DFT results

a polar o-phase (Pca21) ZrO2 (110) film with 10 layers of metal ions and vacuum on both sides (bulk P ∥ c, clean slab) was studied in one-shot HSE06 on r2SCAN+rVV10 orbitals and geometries (remark: not checked against measurements; the k-mesh can miss a band edge), where its ionisation energy (mean of both faces) equals 6.56 eV, its electron affinity (mean of both faces) equals 1.40 eV and its calculated band gap (counting any surface states) equals 5.2 eV.

CH3CH(C)NC(CH3)N* dissociation into CH3C(N)N* and CH3CHC* on Co(0001) was studied in RPBE//rev-vdW-DF2 (remark: not checked against measurements), where its reaction energy (each species adsorbed separately) equals 0.06 eV.

Within PBEsol on HSE06 geometries, Mg_In–Va_In in bixbyite In2O3 [Ia-3, cubic] (charge -1, spin 1/2, on the In site with 6 O at a mean 2.18 Å and the In site with 6 O at a mean 2.19 Å, about C1 symmetry, nucleus: Mg with 5 O at 2.05 to 2.15 Å, part of the defect, 2.52 Å from the atom with the most spin) (remark: the isotropic part lacks core polarization) is found to have an isotropic ²⁵Mg hyperfine coupling a of 0.41 MHz and an axial ²⁵Mg hyperfine coupling b (A∥ = a + 2b) of -0.18 MHz.

Within LAK on r2SCAN geometries, a Ga atom (bonded to 5 O; 2.34 Å from the defect) at an O vacancy holding two H (charge +2; as one H on metal and a hydroxyl; the missing O was bonded to 2 In, 1 Ga and 1 Zn; nearest metals In at 2.0 Å, Zn at 2.1 Å, Ga at 2.3 Å, In at 2.8 Å and Zn at 3.2 Å) in amorphous InGaZnO4 (remark: such values missed their lab check; a learned potential made the glass) is found to have a quadrupole coupling C_Q of ⁷¹Ga of -12.3 MHz.

Within r2SCAN-D4//rev-vdW-DF2, solid Ga(C13H35N3Si3)Cl (C13H35N3Si3 has SMILES C[Si](C)(C)[N-]CCN(CC[N-][Si](C)(C)C)[Si](C)(C)C) (molecular solid in P21/c, primitive cell of 4 formula units, assumed to pack like the corresponding aluminum compound) (remark: the same calculation in rev-vdW-DF2 missed its lab check on differences between like compounds) is found to have a static sublimation energy (no vibrations) of 121.0 kJ/mol, a sublimation enthalpy at 298 K (estimated as the static energy minus 2RT) of 116.0 kJ/mol and a D4 dispersion part of the static sublimation energy of 81.5 kJ/mol.

Within rev-vdW-DF2, pseudomorphic Al on TiN(111), with a full layer of O in the places of the next N (remark: the same calculation in r2SCAN+rVV10 missed its lab check on wetting; an idealized termination) is found to have an energy per atom to add monolayer 1 from the unstrained bulk metal (negative if it wets) of -0.20 eV, an energy per atom to add monolayer 2 from the unstrained bulk metal of 0.24 eV, an energy per atom to add monolayer 3 from the unstrained bulk metal of 0.00 eV, a change in surface energy from the first monolayer, against the bulk metal of -0.41 J/m² and a binding energy per atom of the first monolayer against free atoms (positive if bound) of 3.54 eV.

Within TASK, rocksalt SnP [Fm-3m, cubic] (remark: not checked against measurements) is found to have a ballistic conductance per area (across the (001) plane) of 0.714 ×10¹⁵ S/m², a ballistic conductance per area (across the (110) plane) of 0.817 ×10¹⁵ S/m², a ballistic conductance per area (across the (111) plane) of 0.860 ×10¹⁵ S/m² and a ballistic conductance per area (mean over all planes) of 0.804 ×10¹⁵ S/m².

Within CCSD(T)//ωB97X-D3(BJ), the gas-phase dissociation GeH2Me2 → GeHMe2 + H (remark: not checked against measurements) is found to have a bond dissociation energy at 0 K of 3.65 eV.

the reaction NbH(Cp)* → NbH* + (Cp)* on Si-terminated NbSi2(10-12) was studied in rev-vdW-DF2 (remark: this method puts whole depositions too far uphill; the surface itself rearranges), where its reaction energy (each species adsorbed separately) equals 2.14 eV.

wurtzite Al0.67Sc0.33N with Be on 4.17% of the cation sites and O on 4.17% of the anion sites (stress-free, one quasi-random Al30Sc16Be2N46O2 cell, uniform polarization reversal through the layered hexagonal structure) was studied in r2SCAN+rVV10, where its mean travel of the anions relative to the cations equals 1.052 Å and its effective charge of an anion over its travel equals -2.95 e.

One impact of a neutral 25 eV Ar atom on initially bare Si(100), with buckled dimers (p(2×2)), after adding 10.2 Cl per nm² (incident along the normal, aimed at a point 0.1 Å from the highest atom, which is Cl, on a line that passes 0.10 Å from Cl 1.0 Å above the top and 1.68 Å from Si at the top, slab at 0 K, at the moment of the greatest force on the projectile) was studied in r2SCAN molecular dynamics (remark: one trajectory, not a mean), where its force on the projectile equals 32.3 eV/Å, its distance from the projectile to the nearest Cl atom equals 1.64 Å, its depth of the projectile (below the host's highest atom, negative above it) equals -2.40 Å and its kinetic energy of the projectile equals 6.14 eV.

CpH adsorbed on Al/Sc-terminated Al3Sc(111) was studied in rev-vdW-DF2, where its zero-point energy change on adsorption equals 0.03 eV, its net Bader charge on the adsorbate equals -1.15 e, its work function change on adsorption (one adsorbate per 1.16 nm²) equals -0.43 eV and its highest harmonic wavenumber of the adsorbate equals 3126 cm-1.